DFT results

[HSE06 (relaxed in HSE06) + transition-state theory with r2SCAN prefactors] V_O–H complex with a single H in a-InGaZnO4 (quenched at 270 K/ps), averaged across sites (remark: a learned potential made the glass; not checked against measurements; in r2SCAN it would probably ionise first at some sites): log10 hopping rate [s⁻¹], metal-bound H to OH, lowest-E_a hop, charge state +1, 100 °C = -3.3, log10 hopping rate [s⁻¹], metal-bound H to OH, lowest-E_a hop, charge state +1, 250 °C = 1.4, log10 hopping rate [s⁻¹], metal-bound H to OH, lowest-E_a hop, charge state +1, 400 °C = 4.1
[HSE06 (relaxed in HSE06) + transition-state theory with r2SCAN prefactors] interstitial H2 molecule in a-InGaO with In:Ga = 1:5, void-adjacent site average (remark: a learned potential made the glass; not checked against measurements): log10(Γ/s⁻¹) of the minimum-barrier H2 → H(metal) + hydroxyl transition, q = 0, T = 100 °C = 1.7, log10(Γ/s⁻¹) of the minimum-barrier H2 → H(metal) + hydroxyl transition, q = 0, T = 250 °C = 4.7, log10(Γ/s⁻¹) of the minimum-barrier H2 → H(metal) + hydroxyl transition, q = 0, T = 400 °C = 6.4
[HISS + transition-state theory with r2SCAN prefactors] interstitial H in non-crystalline In2O3, averaged across sites (remark: a learned potential made the glass; not checked against measurements): log10(k/s⁻¹) for the lowest-barrier proton transfer between O atoms at 100 °C, q = +1 = 5.6, log10(k/s⁻¹) for the lowest-barrier proton transfer between O atoms at 250 °C, q = +1 = 7.7, log10(k/s⁻¹) for the lowest-barrier proton transfer between O atoms at 400 °C, q = +1 = 8.8
[r2SCAN + transition-state theory] O vacancy occupied by two H in amorphous In-Ga-Zn oxide with In:Ga:Zn = 10:1:1, averaged across sites (remark: a learned potential made the glass; not checked against measurements; in r2SCAN it would probably ionise first at some sites): log10 hopping rate [s⁻¹], easiest (lowest-E_a) H hop among metals, charge 0, 100 °C = -0.3, log10 hopping rate [s⁻¹], easiest (lowest-E_a) H hop among metals, charge 0, 250 °C = 3.5, log10 hopping rate [s⁻¹], easiest (lowest-E_a) H hop among metals, charge 0, 400 °C = 5.5
[HSE06 + transition-state theory with r2SCAN prefactors] amorphous indium zinc oxide (In:Zn = 1:3 in atomic ratio) with interstitial hydrogen, averaged across sites (remark: a learned potential made the glass; not checked against measurements; only 7 of 28 sites gave a value; in r2SCAN it would probably ionise first at some sites; a larger cell would probably lower r2SCAN's barrier at most sites): log10 hopping rate [s⁻¹], metal-bound H to OH, lowest-E_a hop, charge state -1, 100 °C = 0.3, log10 hopping rate [s⁻¹], metal-bound H to OH, lowest-E_a hop, charge state -1, 250 °C = 4.0, log10 hopping rate [s⁻¹], metal-bound H to OH, lowest-E_a hop, charge state -1, 400 °C = 6.1
[r2SCAN + transition-state theory] missing oxygen atom in amorphous In-Ga-Zn oxide with In, Ga and Zn in the atomic ratio 1:3:6, averaged across sites (remark: a learned potential made the glass; not checked against measurements): log10 of the vacancy jump rate in Hz at 100 °C, lowest-barrier jump, charge state +2 = 3.9, log10 of the vacancy jump rate in Hz at 250 °C, lowest-barrier jump, charge state +2 = 6.6, log10 of the vacancy jump rate in Hz at 400 °C, lowest-barrier jump, charge state +2 = 8.0
[DD-PBE0 + transition-state theory with r2SCAN prefactors] hydrogen interstitial (H_i) in a-In-Ga-Zn-O with In:Ga:Zn = 1:4:1, averaged across sites (remark: a learned potential made the glass; not checked against measurements): log10(k/s⁻¹) for the lowest-barrier proton transfer between O atoms at 100 °C, q = +1 = 4.5, log10(k/s⁻¹) for the lowest-barrier proton transfer between O atoms at 250 °C, q = +1 = 6.9, log10(k/s⁻¹) for the lowest-barrier proton transfer between O atoms at 400 °C, q = +1 = 8.3
[DD-PBE0 + transition-state theory with r2SCAN prefactors] amorphous gallium zinc oxide (Ga:Zn = 2:1 in atomic ratio) with interstitial hydrogen, averaged across sites (remark: a learned potential made the glass; not checked against measurements; in r2SCAN it would probably ionise first at some sites): log10 hopping rate [s⁻¹], easiest (lowest-E_a) H hop among metals, charge -1, 100 °C = 1.6, log10 hopping rate [s⁻¹], easiest (lowest-E_a) H hop among metals, charge -1, 250 °C = 4.9, log10 hopping rate [s⁻¹], easiest (lowest-E_a) H hop among metals, charge -1, 400 °C = 6.7
[DD-PBE0 + transition-state theory with r2SCAN prefactors] missing oxygen atom in amorphous In-Ga-Zn oxide with In, Ga and Zn in the atomic ratio 3:1:1, averaged across sites (remark: a learned potential made the glass; not checked against measurements): log10 of the vacancy jump rate in Hz at 100 °C, lowest-barrier jump, charge state +2 = 5.2, log10 of the vacancy jump rate in Hz at 250 °C, lowest-barrier jump, charge state +2 = 7.4, log10 of the vacancy jump rate in Hz at 400 °C, lowest-barrier jump, charge state +2 = 8.7
[r2SCAN + transition-state theory] O vacancy occupied by two H in amorphous Ga-Zn oxide with Ga:Zn = 5:1, averaged across sites (remark: a learned potential made the glass; not checked against measurements): log10 hopping rate [s⁻¹], easiest (lowest-E_a) H hop among metals, charge 0, 100 °C = 0.8, log10 hopping rate [s⁻¹], easiest (lowest-E_a) H hop among metals, charge 0, 250 °C = 4.3, log10 hopping rate [s⁻¹], easiest (lowest-E_a) H hop among metals, charge 0, 400 °C = 6.2
[HSE06 + transition-state theory with r2SCAN prefactors] interstitial H in non-crystalline Ga2O3, averaged across sites (remark: a learned potential made the glass; not checked against measurements): log10 hopping rate [s⁻¹], metal-bound H to OH, lowest-E_a hop, charge state -1, 100 °C = -3.9, log10 hopping rate [s⁻¹], metal-bound H to OH, lowest-E_a hop, charge state -1, 250 °C = 1.0, log10 hopping rate [s⁻¹], metal-bound H to OH, lowest-E_a hop, charge state -1, 400 °C = 3.8
[r2SCAN + transition-state theory] interstitial H in amorphous Ga-Zn oxide (Ga:Zn = 1:1), mean over sites (remark: a learned potential made the glass; not checked against measurements; in r2SCAN it would probably ionise first at some sites): log10 hopping rate [s⁻¹], easiest (lowest-E_a) H hop among metals, charge -1, 100 °C = 2.8, log10 hopping rate [s⁻¹], easiest (lowest-E_a) H hop among metals, charge -1, 250 °C = 5.7, log10 hopping rate [s⁻¹], easiest (lowest-E_a) H hop among metals, charge -1, 400 °C = 7.4
[HSE06 (relaxed in HSE06) + transition-state theory with r2SCAN prefactors] an interstitial H2 molecule in amorphous In-Ga-Zn oxide (In:Ga:Zn = 1:3:2), mean over sites beside voids (remark: a learned potential made the glass; not checked against measurements): log10(Γ/s⁻¹) of the minimum-barrier H2 → H(metal) + hydroxyl transition, q = 0, T = 100 °C = 2.4, log10(Γ/s⁻¹) of the minimum-barrier H2 → H(metal) + hydroxyl transition, q = 0, T = 250 °C = 5.1, log10(Γ/s⁻¹) of the minimum-barrier H2 → H(metal) + hydroxyl transition, q = 0, T = 400 °C = 6.6
[HISS + transition-state theory with r2SCAN prefactors] amorphous indium zinc oxide (In:Zn = 1:1 in atomic ratio) with interstitial hydrogen, averaged across sites (remark: a learned potential made the glass; not checked against measurements; only 6 of 28 sites gave a value; in r2SCAN it would probably ionise first at some sites; a larger cell would probably lower r2SCAN's barrier at most sites): log10 hopping rate [s⁻¹], metal-bound H to OH, lowest-E_a hop, charge state -1, 100 °C = -0.1, log10 hopping rate [s⁻¹], metal-bound H to OH, lowest-E_a hop, charge state -1, 250 °C = 3.6, log10 hopping rate [s⁻¹], metal-bound H to OH, lowest-E_a hop, charge state -1, 400 °C = 5.8
[HSE06 + transition-state theory with r2SCAN prefactors] amorphous gallium zinc oxide (Ga:Zn = 1:2 in atomic ratio) with interstitial hydrogen, averaged across sites (remark: a learned potential made the glass; not checked against measurements; in r2SCAN it would probably ionise first at some sites): log10 hopping rate [s⁻¹], easiest (lowest-E_a) H hop among metals, charge -1, 100 °C = 2.3, log10 hopping rate [s⁻¹], easiest (lowest-E_a) H hop among metals, charge -1, 250 °C = 5.4, log10 hopping rate [s⁻¹], easiest (lowest-E_a) H hop among metals, charge -1, 400 °C = 7.1
[DD-PBE0 + transition-state theory with r2SCAN prefactors] interstitial H2 molecule in a-InGaO with In:Ga = 1:2, void-adjacent site average (remark: a learned potential made the glass; not checked against measurements): log₁₀(k/s⁻¹) of the lowest-barrier H2 migration hop at 100 °C, q = 0 = -1.8, log₁₀(k/s⁻¹) of the lowest-barrier H2 migration hop at 250 °C, q = 0 = 2.3, log₁₀(k/s⁻¹) of the lowest-barrier H2 migration hop at 400 °C, q = 0 = 4.5
[HISS + transition-state theory with r2SCAN prefactors] missing oxygen atom in amorphous In-Ga-Zn oxide with In, Ga and Zn in the atomic ratio 1:1:4, averaged across sites (remark: a learned potential made the glass; not checked against measurements; in r2SCAN it would probably ionise first at most sites; a larger cell would probably lower r2SCAN's barrier at most sites): log10 of the vacancy jump rate in Hz at 100 °C, lowest-barrier jump, charge state 0 = -15.5, log10 of the vacancy jump rate in Hz at 250 °C, lowest-barrier jump, charge state 0 = -7.0, log10 of the vacancy jump rate in Hz at 400 °C, lowest-barrier jump, charge state 0 = -2.3
[HSE06 (relaxed in HSE06) + transition-state theory with r2SCAN prefactors] an O vacancy holding two H in amorphous In-Zn oxide (In:Zn = 1:5), mean over sites (remark: a learned potential made the glass; not checked against measurements; in r2SCAN it would probably ionise first at some sites): log10 hopping rate [s⁻¹], easiest (lowest-E_a) H hop among metals, charge 0, 100 °C = 1.9, log10 hopping rate [s⁻¹], easiest (lowest-E_a) H hop among metals, charge 0, 250 °C = 5.3, log10 hopping rate [s⁻¹], easiest (lowest-E_a) H hop among metals, charge 0, 400 °C = 7.2
[HISS + transition-state theory with r2SCAN prefactors] amorphous indium gallium oxide (In:Ga = 1:1 in atomic ratio) with interstitial hydrogen, averaged across sites (remark: a learned potential made the glass; not checked against measurements): log10(k/s⁻¹) for the lowest-barrier proton transfer between O atoms at 100 °C, q = +1 = 3.3, log10(k/s⁻¹) for the lowest-barrier proton transfer between O atoms at 250 °C, q = +1 = 6.0, log10(k/s⁻¹) for the lowest-barrier proton transfer between O atoms at 400 °C, q = +1 = 7.4
[DD-PBE0 + transition-state theory with r2SCAN prefactors] O vacancy occupied by two H in amorphous In-Zn oxide with In:Zn = 5:1, averaged across sites (remark: a learned potential made the glass; not checked against measurements): log10 hopping rate [s⁻¹], easiest (lowest-E_a) H hop among metals, charge 0, 100 °C = 3.7, log10 hopping rate [s⁻¹], easiest (lowest-E_a) H hop among metals, charge 0, 250 °C = 6.4, log10 hopping rate [s⁻¹], easiest (lowest-E_a) H hop among metals, charge 0, 400 °C = 7.9
[DD-PBE0 + transition-state theory with r2SCAN prefactors] an O vacancy holding one H in amorphous In-Ga-Zn oxide (In:Ga:Zn = 4:1:1), mean over sites (remark: a learned potential made the glass; not checked against measurements; in r2SCAN it would probably ionise first at some sites): log10 hopping rate [s⁻¹], metal-bound H to OH, lowest-E_a hop, charge state +1, 100 °C = -2.3, log10 hopping rate [s⁻¹], metal-bound H to OH, lowest-E_a hop, charge state +1, 250 °C = 2.0, log10 hopping rate [s⁻¹], metal-bound H to OH, lowest-E_a hop, charge state +1, 400 °C = 4.5
[DD-PBE0 + transition-state theory with r2SCAN prefactors] missing oxygen atom in amorphous In-Ga-Zn oxide with In, Ga and Zn in the atomic ratio 3:2:1, averaged across sites (remark: a learned potential made the glass; not checked against measurements; only 14 of 32 sites gave a value; in r2SCAN it would probably ionise first at most sites; a larger cell would probably lower r2SCAN's barrier at most sites): log10 of the vacancy jump rate in Hz at 100 °C, lowest-barrier jump, charge state 0 = -7.2, log10 of the vacancy jump rate in Hz at 250 °C, lowest-barrier jump, charge state 0 = -1.2, log10 of the vacancy jump rate in Hz at 400 °C, lowest-barrier jump, charge state 0 = 2.1
[HSE06 (relaxed in HSE06) + transition-state theory with r2SCAN prefactors] an interstitial H2 molecule in amorphous In-Zn oxide (In:Zn = 2:1), mean over sites beside voids (remark: a learned potential made the glass; not checked against measurements; only 4 of 8 sites gave a value): log10(Γ/s⁻¹) of the minimum-barrier H2 → H(metal) + hydroxyl transition, q = 0, T = 100 °C = 5.7, log10(Γ/s⁻¹) of the minimum-barrier H2 → H(metal) + hydroxyl transition, q = 0, T = 250 °C = 7.5, log10(Γ/s⁻¹) of the minimum-barrier H2 → H(metal) + hydroxyl transition, q = 0, T = 400 °C = 8.4
[HSE06 (relaxed in HSE06) + transition-state theory with r2SCAN prefactors] one H substituting for O in amorphous In-Ga-Zn oxide (In:Ga:Zn = 1:2:1), averaged across sites (remark: a learned potential made the glass; not checked against measurements; in r2SCAN it would probably ionise first at some sites): log10 hopping rate [s⁻¹], easiest (lowest-E_a) H hop among metals, charge +1, 100 °C = -8.3, log10 hopping rate [s⁻¹], easiest (lowest-E_a) H hop among metals, charge +1, 250 °C = -2.0, log10 hopping rate [s⁻¹], easiest (lowest-E_a) H hop among metals, charge +1, 400 °C = 1.4